First-principles data

Compound; System; Theory; Remark; Result
acetylacetone (enol) adsorbed on 4H-SiC(0001), with one H on each top Si atom; adsorbed as the whole molecule, 1.02 per square nanometre; HSE06-D3//r2SCAN+rVV10; not checked against measurements; binding energy to the surface (negative if bound) -0.51 eV
C2H2/Si(100)-p(2×2), clean surface with buckled dimers; adsorbed as the whole molecule, 0.85 per square nanometre; RPBE-D3//r2SCAN+rVV10; the same calculation in r2SCAN+rVV10 missed its lab check; binding energy to the surface (negative if bound) -2.53 eV
adsorbed SiHF3 on the Ni-terminated (100) surface of δ-Ni2Si (axis convention b < a < c); -; RPBE//rev-vdW-DF2; "the same calculation in rev-vdW-DF2 missed its lab check; some starts fell apart, so it may be short-lived"; "ΔE_ads (negative for stable adsorption) -0.42 eV; formation energy w.r.t. HF(g) + SiH4(g) + H2(g) -3.94 eV"
thiophene adsorbed on diamond(100)-(2×1), with one H on each dimer atom; adsorbed as the whole molecule, 0.99 per square nanometre; rev-vdW-DF2//r2SCAN+rVV10; not checked against measurements; binding energy to the surface (negative if bound) -0.32 eV
N2O adsorbed on hydroxylated anatase TiO2(001), with 4.7 terminal OH per nm²; coverage 0.78 per nm², intact; ωB97M-V//r2SCAN+rVV10; "not checked against measurements; the real surface's reconstruction is left out"; binding energy to the surface (negative if bound) -0.36 eV
benzotriazole adsorbed on bare α-MoO3(010); coverage 0.77 per nm², intact; rev-vdW-DF2//r2SCAN+rVV10; the gap nearly closes, so it's sensitive to the cell and method; binding energy to the surface (negative if bound) -0.38 eV
AlH(CH3)2 on the Al-terminated CuAl2(001) slab (θ phase, initial Cu adatom density 21.9 per nm²); supercell area of 1.46 nm²; optB88-vdW//rev-vdW-DF2; "the same calculation in rev-vdW-DF2 missed its lab check on clean surfaces; the surface itself rearranges; the layer rearranges into a lower form than its reference; it may split as it lands; the layer has a lower arrangement that the search missed; the layer is metastable"; "ΔE_ads (negative for stable adsorption) -2.29 eV; adsorption energy difference from the bare surface (positive if weaker) -0.72 eV"
[Al(NMe2)3]2 adsorbed on α-cristobalite SiO2(101) with 4.9 single silanols per nm²; adsorbed as the whole molecule, 0.61 per square nanometre; RPBE-D3//r2SCAN+rVV10; the same calculation in r2SCAN+rVV10 missed its lab check; binding energy to the surface (negative if bound) -1.28 eV
CH3OH adsorbed on Al3Sc(111) exposing both Al and Sc atoms; -; optB88-vdW//rev-vdW-DF2; the same calculation in rev-vdW-DF2 missed its lab check; "ΔE_ads (negative for stable adsorption) -0.93 eV; formation energy w.r.t. CH4(g) + H2O(g) + H2(g) 0.22 eV"
RuF4 adsorbate on Al-terminated RuAl(100) bearing 11.2 F atoms nm⁻²; supercell area of 1.07 nm²; RPBE//rev-vdW-DF2; "the same calculation in rev-vdW-DF2 missed its lab check on clean surfaces; the surface itself rearranges; the layer rearranges into a higher form than its reference, and a lower one may exist"; "ΔE_ads (negative for stable adsorption) -2.60 eV; adsorption energy difference from the bare surface (positive if weaker) 4.54 eV"
SiCl4 adsorbed on β-Si3N4(0001) with 6.0 F and 6.0 NH per nm²; coverage 0.67 per nm², intact; RPBE-D3//r2SCAN+rVV10; not checked against measurements; binding energy to the surface (negative if bound) -0.35 eV
O/m-ZrO2(001), hydroxylated, 7.5 bridging OH nm⁻²; adsorbate density 0.93 nm^-2; rev-vdW-DF2//r2SCAN+rVV10; "not checked against measurements; a bond of the surface opens"; "binding energy to the surface (negative if bound) -2.63 eV; E_ads (vs. ½ O2) 0.45 eV"
atomic N adsorbed on bare Al(111); coverage 0.91 per nm²; r2SCAN+rVV10; this method missed its lab check; "binding energy to the surface (negative if bound) -6.30 eV; E_ads (vs. ½ N2) -1.50 eV"
CF2 adsorbed on bare Pd(111); coverage 0.95 per nm², intact; rev-vdW-DF2; the same calculation in r2SCAN+rVV10 missed its lab check; binding energy to the surface (negative if bound) -2.56 eV
Hacac adsorbed on Si-terminated CoSi2(111); Hacac: acetylacetone (enol); optB88-vdW//rev-vdW-DF2; the same calculation in rev-vdW-DF2 missed its lab check; "ΔE_ads (negative for stable adsorption) -0.87 eV; formation energy w.r.t. CH4(g) + H2O(g) + H2(g) 4.36 eV"
CH3F adsorbed on Ir(111), with a quarter layer of O in fcc hollows (2×2); coverage 0.98 per nm², intact; vdW-DF2; not checked against measurements; binding energy to the surface (negative if bound) -0.33 eV
isobutene adsorbed on bare Cu(111); adsorbed as the whole molecule, 1.14 per square nanometre; r2SCAN+rVV10; this method missed its lab check; binding energy to the surface (negative if bound) -0.70 eV
SiMe3(OMe) adsorbed on bare α-Al2O3(0001); adsorbed as the whole molecule, 0.73 per square nanometre; r2SCAN+rVV10; "not checked against measurements; at best metastable, as a reacted form is lower in r2SCAN+rVV10"; binding energy to the surface (negative if bound) -2.00 eV
Rh(CH2CHCH2)3* on Rh(211); -; optB88-vdW//rev-vdW-DF2; "the same calculation in rev-vdW-DF2 missed its lab check; some starts fell apart, so it may be short-lived"; "ΔE_ads (negative for stable adsorption) -4.16 eV; formation energy relative to Rh(s), CH4(g) and H2(g) 6.20 eV"
HBr/O-terminated TiN(111), O filling the next N layer, one in three O bearing H; adsorbed as the whole molecule, 1.08 per square nanometre; rev-vdW-DF2; "not checked against measurements; an idealized termination; at best metastable, as a reacted form is lower in r2SCAN+rVV10"; binding energy to the surface (negative if bound) -0.26 eV
atomic O adsorbed on bare Si0.5Ge0.5(100), with buckled dimers (p(2×2)); adsorbate density 0.82 nm^-2; r2SCAN+rVV10; "this method missed its lab check; one random arrangement of the alloy; a bond of the surface opens"; "binding energy to the surface (negative if bound) -6.67 eV; E_ads (vs. ½ O2) -3.83 eV"
SiHMe3 adsorbed on hydroxylated monoclinic HfO2(-111), with 2.3 terminal OH and 2.3 bridging OH per nm²; adsorbed as the whole molecule, 0.76 per square nanometre; ωB97M-V//r2SCAN+rVV10; not checked against measurements; binding energy to the surface (negative if bound) -0.83 eV
H2 adsorbed on Ru(0001) precovered with 1.3 dmbd per nm²; 1.59 nm² cell, dmbd: 2,3-dimethylbutadiene; rev-vdW-DF2; this method missed its lab check on clean surfaces; ΔE_ads (negative for stable adsorption) -0.47 eV
H2O2* on Ni(111); -; optB88-vdW//rev-vdW-DF2; the same calculation in rev-vdW-DF2 missed its lab check; "ΔE_ads (negative for stable adsorption) -0.60 eV; formation energy relative to H2O(g) and H2(g) 2.80 eV"